Computed values

1. MoO3 [P31c]: r2SCAN+U density 4.79 g/cm³, energy above competing phases 40 meV/atom [expt.: MoO3 (Pnma): density 4.7 g/cm³ (given as relative density)]
2. NaNi2CoO6 [I4_1/amd]: r2SCAN+U+rVV10 density 4.88 g/cm³, energy above competing phases 113 meV/atom
3. ordered K0.5Li0.5CaMnV2P3O12 [P1]: r2SCAN+U density 3.59 g/cm³, energy above competing phases 25 meV/atom
4. Sc2Ti3Si4 [Pnma]: r²SCAN density 3.88 g/cm³, energy above competing phases 8 meV/atom, cohesive energy 5.39 eV/atom, states at Fermi level 0.75 per eV per atom
5. ordered InSb0.5P0.5 [I-42d]: r2SCAN+rVV10 density 5.34 g/cm³, energy above competing phases 24 meV/atom, cohesive energy 3.15 eV/atom
6. Sb2O5 [C2/c], no spin: r²SCAN density 6.65 g/cm³, cohesive energy 4.17 eV/atom [expt.: Sb2O5 (C2/c): density 6.7 g/cm³, cohesive energy 4.2 eV per atom]
7. TlCo3O6 [Cmcm]: r²SCAN density 6.98 g/cm³, energy above competing phases 12 meV/atom, cohesive energy 4.51 eV/atom
8. Ti11IrO24 [C2]: r2SCAN+U density 4.41 g/cm³, energy above competing phases 45 meV/atom
9. Sc7As3S6 [P-31m]: r²SCAN density 3.59 g/cm³, cohesive energy 5.36 eV/atom
10. CsOH [Cmc21]: r²SCAN density 4.47 g/cm³, energy above competing phases -166 meV/atom, cohesive energy 3.36 eV/atom
11. Zr4Mn3Fe3Co2 [R-3m]: r²SCAN density 7.40 g/cm³, energy above competing phases 24 meV/atom, cohesive energy 4.86 eV/atom, states at Fermi level 0.65 per eV per atom
12. Cs2Ga2O(BO3)2 [C222_1]: r²SCAN density 3.57 g/cm³, energy above competing phases 37 meV/atom, cohesive energy 5.32 eV/atom
13. Ti2TaAl2C2 [R-3m]: r²SCAN density 6.14 g/cm³, energy above competing phases 83 meV/atom, cohesive energy 6.34 eV/atom, states at Fermi level 0.50 per eV per atom
14. Lu2ScSiC [Cmcm]: r²SCAN density 7.54 g/cm³, cohesive energy 5.65 eV/atom, states at Fermi level 0.391 per eV per atom
15. LuCu3O6 [C2/m]: r2SCAN+U+rVV10 density 6.96 g/cm³, energy above competing phases 128 meV/atom
16. Li2La2Ge3 [Cmcm]: r²SCAN density 5.56 g/cm³, energy above competing phases -10 meV/atom, cohesive energy 4.05 eV/atom, states at Fermi level 0.16 per eV per atom